Simulation summary

Calculations on tantalum ditelluride in P6₃/mmc, no. 194 (same cell size and shape as VTe₂) with r2SCAN+rVV10 yield a mean distance to the nearest neighbour of 2.779 Å and a mean distance from the Ta site to its 6 nearest neighbours of 2.779 Å. Calculations on Li₂NaInCl₆ in R3, no. 146 (same cell size and shape as Li₂AgInCl₆) with r2SCAN yield a mean distance to the nearest neighbour of 2.517 Å and a mean distance from the Na site to its 6 nearest neighbours of 2.760 Å. Calculations on SnSiC₃ in R3̄m, no. 166 (same cell size and shape as GeSiC₃) with r2SCAN+rVV10 yield a mean distance to the nearest neighbour of 1.708 Å and a mean distance from the Sn site to its 4 nearest neighbours of 2.013 Å. Calculations on Zn₂TeCl₂ in C2/m, no. 12 with r2SCAN+D3(BJ) (remark: doubtful: the cells may differ in a second way, such as a distortion that only some of them made, so their differences needn't come from the stated change) yield a mean distance to the nearest neighbour of 2.428 Å. With r2SCAN, we obtain for ordered Mg₀.₆Zn₀.₄O in R3̄m, no. 166 ((0001)-plane biaxial strain: +1.6%, cell clamped out of plane) a mean distance to the nearest neighbour of 2.127 Å, a shortest distance from O to its first shell of neighbours of 2.117 Å and a longest distance from O to its first shell of neighbours of 2.159 Å. Calculations on Ca3N2 in P-3m1 (+2.4% biaxial strain in the (10-10) plane, other dimensions held) with HSE06 yield a mean distance to the nearest neighbour of 2.432 Å, a shortest distance from Ca to its first shell of neighbours of 2.356 Å and a longest distance from Ca to its first shell of neighbours of 2.798 Å. Calculations on sodium metaborate in I4̄2d, no. 122 (same cell size and shape as AgBO₂) with r2SCAN yield a mean distance to the nearest neighbour of 1.727 Å and a mean distance from the Na site to its 4 nearest neighbours of 2.352 Å. Calculations on LaPtNiSi in R3m, no. 160 (same cell size and shape as LaPtNiAl) with r2SCAN yield a mean distance to the nearest neighbour of 2.624 Å and a mean distance from the Si site to its 6 nearest neighbours of 2.508 Å. Calculations on LuScAs₂O₈ in I4̄m2, no. 119 (shear strain of +1.5% between the [001] and [100] directions) with r2SCAN yield a mean distance to the nearest neighbour of 1.770 Å. Calculations on PdAu2Sn4 in R-3m (+3% uniaxial strain along [0001], other dimensions held) with r2SCAN yield a mean distance to the nearest neighbour of 2.794 Å, a shortest distance from Pd to its first shell of neighbours of 2.809 Å and a longest distance from Pd to its first shell of neighbours of 2.822 Å. With r2SCAN, we obtain for Li₂SrTiO₄ in I4̄2m, no. 121 (same cell size and shape as Li₂BaTiO₄) a mean distance to the nearest neighbour of 1.996 Å and a mean distance from the Sr site to its 8 nearest neighbours of 2.759 Å. Calculations on Ru₂Ga₃ in I4/mmm, no. 139 (same cell size and shape as Ru₂Al₃) with r2SCAN yield a mean distance to the nearest neighbour of 2.558 Å and a mean distance from the Ga site to its 14 nearest neighbours of 2.775 Å. Calculations on La₂RuLi₃ in R3̄m, no. 166 (same cell size and shape as La₂RuZn₃) with r2SCAN yield a mean distance to the nearest neighbour of 2.878 Å and a mean distance from the Li site to its 6 nearest neighbours of 2.744 Å. With r2SCAN, we obtain for ordered Cd₀.₅Hg₀.₅S₀.₅Te₀.₅ in Cm, no. 8 (shear strain of +2.4% between the [010] and [001] directions) a mean distance to the nearest neighbour of 2.618 Å, a shortest distance from S to its first shell of neighbours of 2.530 Å and a longest distance from S to its first shell of neighbours of 2.646 Å. Calculations on LiRuF6 in P312 (+2.4% biaxial strain in the (0001) plane, other dimensions held) with HSE06 yield a mean distance to the nearest neighbour of 1.893 Å, a shortest distance from Ru to its first shell of neighbours of 1.857 Å and a longest distance from Ru to its first shell of neighbours of 1.857 Å. Calculations on K2MgSnS4 in I-42m (on the lattice of K2MgGeS4) with r2SCAN yield a mean distance to the nearest neighbour of 2.611 Å and a mean distance from the Sn site to its 4 nearest neighbours of 2.404 Å. With r2SCAN, we obtain for PbGe₈Si₃ in P3m1, no. 156 (shear strain of +0.75% between the [11̄00] and [112̄0] directions) a mean distance to the nearest neighbour of 2.444 Å, a shortest distance from Si to its first shell of neighbours of 2.397 Å and a longest distance from Si to its first shell of neighbours of 2.572 Å. With HSE06, we obtain for Ca₃Al₂As₄ in C2/c, no. 15 ((010)-plane biaxial strain: +2.4%, cell clamped out of plane) a mean distance to the nearest neighbour of 2.642 Å, a shortest distance from Ca to its first shell of neighbours of 2.940 Å and a longest distance from Ca to its first shell of neighbours of 3.849 Å. Calculations on LaTaSi in P4/nmm, no. 129 (same cell size and shape as LaZrSi) with r2SCAN yield a mean distance to the nearest neighbour of 2.904 Å and a mean distance from the Ta site to its 8 nearest neighbours of 2.898 Å. With r2SCAN, we obtain for Y5Mg in P-6m2 (on the lattice of Ca5Mg) a mean distance to the nearest neighbour of 3.797 Å and a mean distance from the Y site to its 12 nearest neighbours of 3.840 Å. With r2SCAN, we obtain for SnSiC in Imm2, no. 44 (same cell size and shape as GeSiC) a mean distance to the nearest neighbour of 2.026 Å and a mean distance from the Sn site to its first shell of neighbours of 2.075 Å. With r2SCAN, we obtain for BaWF₆ in Fm3̄m, no. 225 (ε = +2% along [001], all other strain components zero) a mean distance to the nearest neighbour of 2.045 Å, a shortest distance from Ba to its first shell of neighbours of 2.586 Å and a longest distance from Ba to its first shell of neighbours of 2.678 Å. With r2SCAN, we obtain for Cu₃In₂ in P3̄m1, no. 164 (same cell size and shape as Ag₃In₂) a mean distance to the nearest neighbour of 2.686 Å and a mean distance from the Cu site to its first shell of neighbours of 2.877 Å. Calculations on Ba₃NiO₄ in R3̄c, no. 167 (ε = +2.4% along [112̄0], all other strain components zero) with r2SCAN yield a mean distance to the nearest neighbour of 2.283 Å, a shortest distance from Ni to its first shell of neighbours of 1.821 Å and a longest distance from Ni to its first shell of neighbours of 1.826 Å.